the reaction SiClOCH3* → CH3O* + SiCl* on Si-terminated ZrSi2(021) (axes c < a < b) was studied in rev-vdW-DF2 (remark: the barrier may be too low, as DFT didn't follow the whole path), where its O-Si distance in the transition state (breaking bond) equals 2.56 Å, its magnitude of the transition state's imaginary frequency (rigid slab) equals 59 cm-1, its net Bader charge on the adsorbate in the transition state equals -0.93 e and its zero-point correction to the forward barrier equals -0.02 eV.